First-principles data

compound	case	method	remark	E_B(Hf 4f7/2) (adsorbate-free surface E_vac = 0, calibrated to one experimental line) [eV]
HfO2(-111) (monoclinic, clean surface)	surface Hf atom (bonded to 6 O, and to S of the adsorbate; 1.4 Å below the adsorbate-free surface's top heavy atom) beside intact adsorbed thiophene, coverage 0.76 per nm²	HSE06 ΔSCF on r2SCAN+rVV10 geometries	its lab check passed, but had no case like this; its calibration, in a metal, may not carry over; less sure for a transition metal in a compound	21.64